Computed values

- K4Li2TiGe4O13 [P4nc, tetragonal]: r2SCAN shifted to the HSE06 gap threshold energy for direct absorption of 1 per micrometer 5.69 eV, calculated onset energy in excess of the band gap Eg 0.23 eV, threshold energy for direct absorption of 10 per micrometer 5.84 eV, absorption coefficient at 589 nm from direct transitions 0.00 per μm, theoretical maximum power conversion efficiency of a 0.5 μm thick solar cell from direct absorption 0.0 %
- CaSnO3 [R-3c]: r2SCAN shifted to the HSE06 gap threshold energy for direct absorption of 1 per micrometer 4.33 eV, calculated onset energy in excess of the band gap Eg 0.25 eV, threshold energy for direct absorption of 10 per micrometer 4.97 eV, absorption coefficient at 589 nm from direct transitions 0.00 per μm, theoretical maximum power conversion efficiency of a 0.5 μm thick solar cell from direct absorption 0.0 %
- Tl2UBr5Cl [I4mm]: r2SCAN+rVV10 shifted to the HSE06 gap threshold energy for direct absorption of 1 per micrometer 3.12 eV, calculated onset energy in excess of the band gap Eg 0.04 eV, threshold energy for direct absorption of 10 per micrometer 5.32 eV, absorption coefficient at 589 nm from direct transitions 0.00 per μm, theoretical maximum power conversion efficiency of a 0.5 μm thick solar cell from direct absorption 0.9 %
- Ca2YSbO6 [R3, rhombohedral]: r2SCAN shifted to the HSE06 gap threshold energy for direct absorption of 1 per micrometer 5.91 eV, calculated onset energy in excess of the band gap Eg 0.28 eV, threshold energy for direct absorption of 10 per micrometer 6.27 eV, absorption coefficient at 589 nm from direct transitions 0.00 per μm, theoretical maximum power conversion efficiency of a 0.5 μm thick solar cell from direct absorption 0.0 %
- ThSnCl6 [P-31c, trigonal]: r2SCAN+rVV10 shifted to the HSE06 gap threshold energy for direct absorption of 1 per micrometer 4.26 eV, calculated onset energy in excess of the band gap Eg 0.30 eV, threshold energy for direct absorption of 10 per micrometer 4.53 eV, absorption coefficient at 589 nm from direct transitions 0.00 per μm, theoretical maximum power conversion efficiency of a 0.5 μm thick solar cell from direct absorption 0.0 %
- Li2CuNiF6 [P2_1/c, monoclinic]: r2SCAN+U shifted to the HSE06 gap threshold energy for direct absorption of 1 per micrometer 4.58 eV, calculated onset energy in excess of the band gap Eg 0.04 eV, threshold energy for direct absorption of 10 per micrometer 6.07 eV, absorption coefficient at 589 nm from direct transitions 0.00 per μm, theoretical maximum power conversion efficiency of a 0.5 μm thick solar cell from direct absorption 0.0 %
- Nd2GeO5 [P2_1/c, monoclinic]: r2SCAN shifted to the HSE06 gap (remark: 4f levels left out) threshold energy for direct absorption of 1 per micrometer 5.76 eV, calculated onset energy in excess of the band gap Eg 0.07 eV, threshold energy for direct absorption of 10 per micrometer 6.46 eV, absorption coefficient at 589 nm from direct transitions 0.00 per μm, theoretical maximum power conversion efficiency of a 0.5 μm thick solar cell from direct absorption 0.0 %
- LiSr2InB4O10 [P21/c]: r2SCAN shifted to the HSE06 gap threshold energy for direct absorption of 1 per micrometer 6.38 eV, calculated onset energy in excess of the band gap Eg 0.52 eV, threshold energy for direct absorption of 10 per micrometer 7.66 eV, absorption coefficient at 589 nm from direct transitions 0.00 per μm, theoretical maximum power conversion efficiency of a 0.5 μm thick solar cell from direct absorption 0.0 %
- Rb2CaTa2O7 [I4/mmm, tetragonal]: r2SCAN shifted to the HSE06 gap threshold energy for direct absorption of 1 per micrometer 4.80 eV, calculated onset energy in excess of the band gap Eg 1.20 eV, threshold energy for direct absorption of 10 per micrometer 5.41 eV, absorption coefficient at 589 nm from direct transitions 0.00 per μm, theoretical maximum power conversion efficiency of a 0.5 μm thick solar cell from direct absorption 0.0 %
- Na2PbHf3O8 [R3m, rhombohedral]: r2SCAN shifted to the HSE06 gap+SOC threshold energy for direct absorption of 1 per micrometer 4.60 eV, calculated onset energy in excess of the band gap Eg 0.18 eV, threshold energy for direct absorption of 10 per micrometer 4.69 eV, absorption coefficient at 589 nm from direct transitions 0.00 per μm, theoretical maximum power conversion efficiency of a 0.5 μm thick solar cell from direct absorption 0.0 %
- Na2NiMn2O6 [C2/m, monoclinic]: r2SCAN+U shifted to the HSE06 gap threshold energy for direct absorption of 1 per micrometer 3.60 eV, calculated onset energy in excess of the band gap Eg 0.56 eV, threshold energy for direct absorption of 10 per micrometer 3.83 eV, absorption coefficient at 589 nm from direct transitions 0.00 per μm, theoretical maximum power conversion efficiency of a 0.5 μm thick solar cell from direct absorption 0.7 %
- RbMnIO6 [P312]: r2SCAN shifted to the HSE06 gap threshold energy for direct absorption of 1 per micrometer 4.21 eV, calculated onset energy in excess of the band gap Eg 0.10 eV, threshold energy for direct absorption of 10 per micrometer 4.70 eV, absorption coefficient at 589 nm from direct transitions 0.00 per μm, theoretical maximum power conversion efficiency of a 0.5 μm thick solar cell from direct absorption 0.0 %
- Ca2Zr7O16 [R-3, rhombohedral]: r2SCAN shifted to the HSE06 gap threshold energy for direct absorption of 1 per micrometer 5.80 eV, calculated onset energy in excess of the band gap Eg 0.31 eV, threshold energy for direct absorption of 10 per micrometer 6.14 eV, absorption coefficient at 589 nm from direct transitions 0.00 per μm, theoretical maximum power conversion efficiency of a 0.5 μm thick solar cell from direct absorption 0.0 %
- Tl8HfMo6O24 [C2/m]: r2SCAN shifted to the HSE06 gap threshold energy for direct absorption of 1 per micrometer 4.50 eV, calculated onset energy in excess of the band gap Eg 0.09 eV, threshold energy for direct absorption of 10 per micrometer 4.60 eV, absorption coefficient at 589 nm from direct transitions 0.00 per μm, theoretical maximum power conversion efficiency of a 0.5 μm thick solar cell from direct absorption 0.0 %
- RaAc2PdO5 [P4/mbm, tetragonal]: r2SCAN shifted to the HSE06 gap threshold energy for direct absorption of 1 per micrometer 4.25 eV, calculated onset energy in excess of the band gap Eg 0.01 eV, threshold energy for direct absorption of 10 per micrometer 4.45 eV, absorption coefficient at 589 nm from direct transitions 0.00 per μm, theoretical maximum power conversion efficiency of a 0.5 μm thick solar cell from direct absorption 0.0 %
- C15H16O2 [P21]: r2SCAN+rVV10 shifted to the HSE06 gap threshold energy for direct absorption of 1 per micrometer 5.08 eV, calculated onset energy in excess of the band gap Eg 0.23 eV, threshold energy for direct absorption of 10 per micrometer 6.55 eV, absorption coefficient at 589 nm from direct transitions 0.00 per μm, theoretical maximum power conversion efficiency of a 0.5 μm thick solar cell from direct absorption 0.0 %
- V2OF5 [P1, triclinic]: r2SCAN+U shifted to the HSE06 gap threshold energy for direct absorption of 1 per micrometer 2.95 eV, calculated onset energy in excess of the band gap Eg 0.20 eV, threshold energy for direct absorption of 10 per micrometer 3.05 eV, absorption coefficient at 589 nm from direct transitions 0.00 per μm, theoretical maximum power conversion efficiency of a 0.5 μm thick solar cell from direct absorption 4.8 %
- Rb3Li2TiF9 [P-3m1, trigonal]: r2SCAN shifted to the HSE06 gap threshold energy for direct absorption of 1 per micrometer 6.05 eV, calculated onset energy in excess of the band gap Eg 0.49 eV, threshold energy for direct absorption of 10 per micrometer 7.55 eV, absorption coefficient at 589 nm from direct transitions 0.00 per μm, theoretical maximum power conversion efficiency of a 0.5 μm thick solar cell from direct absorption 0.0 %
- KSr(CO3)F [P-6m2]: r2SCAN shifted to the HSE06 gap threshold energy for direct absorption of 1 per micrometer 7.30 eV, calculated onset energy in excess of the band gap Eg 1.39 eV, threshold energy for direct absorption of 10 per micrometer 8.54 eV, absorption coefficient at 589 nm from direct transitions 0.00 per μm, theoretical maximum power conversion efficiency of a 0.5 μm thick solar cell from direct absorption 0.0 %
- LiTlPuCl5 [C2/c, monoclinic]: r2SCAN+rVV10 shifted to the HSE06 gap threshold energy for direct absorption of 1 per micrometer 3.83 eV, calculated onset energy in excess of the band gap Eg 0.31 eV, threshold energy for direct absorption of 10 per micrometer 6.20 eV, absorption coefficient at 589 nm from direct transitions 0.00 per μm, theoretical maximum power conversion efficiency of a 0.5 μm thick solar cell from direct absorption 0.5 %
- PbAlCl5 [C2/c, monoclinic]: r2SCAN shifted to the HSE06 gap+SOC threshold energy for direct absorption of 1 per micrometer 3.24 eV, calculated onset energy in excess of the band gap Eg 0.01 eV, threshold energy for direct absorption of 10 per micrometer 3.30 eV, absorption coefficient at 589 nm from direct transitions 0.00 per μm, theoretical maximum power conversion efficiency of a 0.5 μm thick solar cell from direct absorption 2.6 %
- TlNBr [P2_1/c, monoclinic]: r2SCAN+rVV10 shifted to the HSE06 gap threshold energy for direct absorption of 1 per micrometer 3.81 eV, calculated onset energy in excess of the band gap Eg 0.07 eV, threshold energy for direct absorption of 10 per micrometer 4.14 eV, absorption coefficient at 589 nm from direct transitions 0.00 per μm, theoretical maximum power conversion efficiency of a 0.5 μm thick solar cell from direct absorption 0.2 %
- silicon(IV) oxide (SiO2) [Cmcm, orthorhombic]: r2SCAN shifted to the HSE06 gap threshold energy for direct absorption of 1 per micrometer 9.17 eV, calculated onset energy in excess of the band gap Eg 1.91 eV, threshold energy for direct absorption of 10 per micrometer 9.50 eV, absorption coefficient at 589 nm from direct transitions 0.00 per μm, theoretical maximum power conversion efficiency of a 0.5 μm thick solar cell from direct absorption 0.0 %
- Ba3Br5Cl [C2/c, monoclinic]: r2SCAN+rVV10 shifted to the HSE06 gap threshold energy for direct absorption of 1 per micrometer 6.16 eV, calculated onset energy in excess of the band gap Eg 0.32 eV, threshold energy for direct absorption of 10 per micrometer 6.51 eV, absorption coefficient at 589 nm from direct transitions 0.00 per μm, theoretical maximum power conversion efficiency of a 0.5 μm thick solar cell from direct absorption 0.0 %